First-principles data

Q: What does rev-vdW-DF2 give for ordered Sc0.8In0.2N (R-3m)?
A: The calculated widest DOS gap near the Fermi level EF is 0.473 eV and the calculated highest occupied to lowest unoccupied eigenvalue gap is 0.473 eV.

Task: estimate the PBE+D3(BJ) result for W2Mo2S7Se (Pm).
Answer: calculated widest DOS gap near the Fermi level EF 0.814 eV and calculated highest occupied to lowest unoccupied eigenvalue gap 0.814 eV

Task: estimate the r2SCANh result for ordered In0.125Ga0.875Sb (Cm) (closely spaced impurity pair).
Answer: calculated widest DOS gap near the Fermi level EF 0.491 eV and calculated highest occupied to lowest unoccupied eigenvalue gap 0.491 eV

Q: What does DFT (LDA) give for a neutral Cl vacancy (V_Cl) (next to 6 Na) in Na4TlCl4Br (R-3m) (simulation box of 30 atoms) (remark: doubtful: the moment doesn't fit the electron count, so bands are partly filled on this k-mesh)?
A: The calculated widest DOS gap near the Fermi level EF is 3.027 eV and the calculated highest occupied to lowest unoccupied eigenvalue gap is 0.000 eV.